Calculated properties

amorphous GeS₂ network, reaction Ge-S + NH3 → Ge-NH2 + H-S of one molecule with one Ge-S bond, with the unreacted molecule near a typical 2.22 Å bond between the Ge to be attacked (4 S neighbors) and the leaving S (2 Ge neighbors, bond angle 100°)
functional: r²SCAN+rVV10
remark: a learned potential made the glass; other bonds change too
interatomic distance from the attacked Ge center to the leaving-group S: 2.22 Å
Ge–N distance (attacked atom to the molecule's N): 5.24 Å
distance between the N of the molecule and the transferred H: 1.03 Å
r(leaving S···transferred H): 3.41 Å